DFT results

When interstitial He at the extrinsic stacking fault on (111) in Ge (Fd-3m) (charge 0, relative to its lowest site in the bulk) is calculated with PBEsol on rescaled r2SCAN geometries (VASP) (remark: not checked against measurements), the relative energy of the site adjacent to 4 germanium atoms at a distance of 0.4 Å from the middle of the fault is 0.013 eV and the relative energy of the site adjacent to 6 germanium atoms at a distance of 3.3 Å from the middle of the fault is -0.246 eV.
We ran HSE06 on r2SCAN geometries (VASP) on Ge substituting for In at an intrinsic stacking fault (ISF) on (111) in indium antimonide (F-43m, no. 216) (net charge +1, measured from its energy in the bulk on whichever side of the polar fault is lower in energy) (remark: not checked against measurements; uncertain by about 0.005 eV from the potential step across the fault) and found that its site energy at 0.5 Å from the fault center toward the cation face (hexagonal stacking) is 0.011 eV, its E_site (hexagonal stacking, 3.3 Å from the fault midplane toward the anion face) is 0.024 eV and its site energy at 4.3 Å from the fault center toward the cation face (cubic stacking) is 0.005 eV.
When Pb replacing Al at the coherent twin interface with (111) twin plane in aluminum (Fm-3m, no. 225) (bulk site taken as the zero of energy) is calculated with r2SCAN (VASP) (remark: not checked against measurements), the site energy ΔE in a hexagonal (ABA) stacking environment, 0.0 Å from the central plane of the planar defect is -0.118 eV, the site energy at 2.3 Å from the fault center (cubic stacking) is -0.007 eV, the site energy at 4.6 Å from the fault center (cubic stacking) is -0.008 eV and the site energy at 6.9 Å from the fault center (cubic stacking) is -0.007 eV.
We ran PBEsol on rescaled r2SCAN geometries (VASP) on O on Si's site at the intrinsic stacking fault on (111) in Si (Fd-3m) (charge 0, relative to its site in the bulk) (remark: not checked against measurements) and found that its site energy ΔE in a hexagonal (ABA) stacking environment, 0.4 Å from the central plane of the planar defect is -0.048 eV and its site energy ΔE in a hexagonal (ABA) stacking environment, 2.8 Å from the central plane of the planar defect is 0.019 eV.
We ran PBEsol on rescaled r2SCAN geometries (VASP) on N on As's site at the intrinsic stacking fault on (111) in GaAs (F-43m) (charge 0, relative to its site in the bulk) (remark: not checked against measurements) and found that its E_site (hexagonal stacking, 0.4 Å from the fault midplane toward the anion face) is 0.021 eV, its site energy at 2.9 Å from the fault center toward the cation face (hexagonal stacking) is 0.017 eV and its segregation energy E_seg (negative if favorable) in locally cubic stacking, 3.7 Å from the fault center on the anion-face side is 0.009 eV.
When Hf_Si at the (4,4) quadruple Shockley stacking fault (4SSF) on (0001) in silicon carbide (P6_3mc, no. 186) (4H, Zhdanov notation read toward the Si face, charge state 0, relative to the same defect on the bulk cubic site) is calculated with HSE06 on r2SCAN geometries (VASP) (remark: not checked against measurements), the E_site (hexagonal stacking, 0.9 Å from the fault midplane toward the anion face) is 0.216 eV and the site energy at 1.6 Å from the fault center toward the cation face (cubic stacking) is 0.011 eV.
We ran r2SCAN (VASP) on interstitial F at the intrinsic stacking fault on (111) in Ru (Fm-3m) (relative to its lowest site in the bulk) (remark: not checked against measurements) and found that its relative energy of the site adjacent to 3 ruthenium atoms at a distance of 2.5 Å from the middle of the fault is 1.311 eV, its relative energy of the site adjacent to 4 ruthenium atoms at a distance of 2.7 Å from the middle of the fault is 0.264 eV, its relative energy of the site adjacent to 4 ruthenium atoms at a distance of 4.8 Å from the middle of the fault is -0.017 eV and its relative energy of the site adjacent to 6 ruthenium atoms at a distance of 10.9 Å from the middle of the fault is 0.960 eV.
When Se replacing P at the coherent twin interface with (111) twin plane in gallium phosphide (F-43m, no. 216) (rotation twin, charge state +1, relative to the same bulk site on the lower-energy side of the polar boundary) is calculated with PBEsol on rescaled r2SCAN geometries (VASP) (remark: not checked against measurements; uncertain by about 0.005 eV from the potential step across the fault), the site energy at 1.2 Å from the fault center toward the cation face (hexagonal stacking) is -0.024 eV and the segregation energy E_seg (negative if favorable) in locally cubic stacking, 2.0 Å from the fault center on the anion-face side is -0.001 eV.